DFT results

Q: What does PBEsol ΔSCF on r2SCAN+rVV10 geometries give for a C atom (in C4H10Al; bonded to 2 H, C and Al; one of 2 alike) of reacted AlEt3 (split into C4H10AlCl (with Cl from the slab, with no bond to the surface) and C2H5 (on Si)) on Cl/Si0.5Ge0.5(100)-(2×1) with two Cl per dimer, one on each atom (surface coverage 0.82 nm⁻²) (remark: its lab check passed, but had no case like this; one random arrangement of the alloy; other products may be lower)?
A: The C 1s core-level binding energy (CLBE, from the surface's pre-adsorption vacuum level, aligned to one measured peak) is 288.48 eV.

Task: estimate the r2SCAN ΔSCF on r2SCAN+rVV10 geometries result for a C atom (bonded to O and Co, and to N of the surface) of intact adsorbed CoCp(CO)2 on bare (10-10) face of GaN (surface coverage 1.01 nm⁻²) (remark: its lab check passed, but had no case like this; less sure, as electrons probably drifted into a level that the hole pulls down).
Answer: C 1s core-level binding energy (CLBE, from the surface's pre-adsorption vacuum level, aligned to one measured peak) 291.92 eV

Task: estimate the HSE06 ΔSCF on r2SCAN+rVV10 geometries result for a C atom (in a molecule with no bond to the surface; bonded to 2 H and 2 C; one of 2 alike) of intact adsorbed Ru(EtCp)2 on β-Si3N4(0001) slab terminated by 6.0 NH2 and 6.0 NH per square nanometer of surface (surface coverage 0.67 nm⁻²) (remark: its lab check passed, but had no case like this).
Answer: C 1s core-level binding energy (CLBE, from the surface's pre-adsorption vacuum level, aligned to one measured peak) 289.44 eV

Task: estimate the PBEsol ΔSCF on r2SCAN+rVV10 geometries result for a C atom (in CH3; bonded to 3 H, and to Ga of the surface) of reacted GaMe3 (split into C2H6Ga (on O) and CH3 (on Ga)) on bare β-Ga2O3 (010) surface (surface coverage 0.73 nm⁻²) (remark: its lab check passed, but had no case like this; the surface is metastable, as it has a lower form; other products may be lower).
Answer: C 1s core-level binding energy (CLBE, from the surface's pre-adsorption vacuum level, aligned to one measured peak) 289.24 eV

Q: What does r2SCAN ΔSCF on r2SCAN+rVV10 geometries give for a C atom (bonded to H, 2 C and Hf; one of 5 alike) of intact adsorbed HfCp(NMe2)3 on bare Cu(100) surface (surface coverage 0.99 nm⁻²) (remark: its lab check passed, but had no case like this; the hole is probably overscreened in this small cell; a charge-transfer final state, so the main line may lie higher)?
A: The BE(C 1s) relative to the Fermi edge with single-line experimental calibration is 285.50 eV.

Q: What does HSE06 ΔSCF on r2SCAN+rVV10 geometries give for a C atom (bonded to H, 2 C and Ru, and to Hf of the surface) of intact adsorbed Ru(EtCp)2 on fluorinated (001)-oriented m-HfO2 slab with 7.6 bridge-bonded F atoms per nm² (surface coverage 0.95 nm⁻²) (remark: its lab check passed, but had no case like this; one of several forms of this termination; the surface is metastable, as it has a lower form)?
A: The C 1s core-level binding energy (CLBE, from the surface's pre-adsorption vacuum level, aligned to one measured peak) is 289.86 eV.

Task: estimate the RPBE ΔSCF on r2SCAN+rVV10 geometries result for a C atom (bonded to 3 H and N; C-N 1.47 Å; one of 3 alike) of intact adsorbed W(NtBu)2(NMe2)2 on clean (001)-oriented C54 TiSi2 surface (surface coverage 0.64 nm⁻²) (remark: its lab check passed, but had no case like this; the thin slab distorts; the surface is metastable, as it has a lower form; partly dissociated, with a bond stretched by over 18%; a bond of the surface opens).
Answer: BE(C 1s) relative to the Fermi edge with single-line experimental calibration 285.15 eV

Q: What does PBEsol ΔSCF on r2SCAN+rVV10 geometries give for a C atom (bonded to 3 H and C) of intact adsorbed EtCOOH on hydroxylated (-111) face of monoclinic-phase ZrO2 bearing 4.5 bridging OH groups per square nanometer (surface coverage 0.75 nm⁻²) (remark: its lab check passed, but had no case like this; at best metastable, as a reacted form is lower; a bond of the surface opens)?
A: The C 1s core-level binding energy (CLBE, from the surface's pre-adsorption vacuum level, aligned to one measured peak) is 289.88 eV.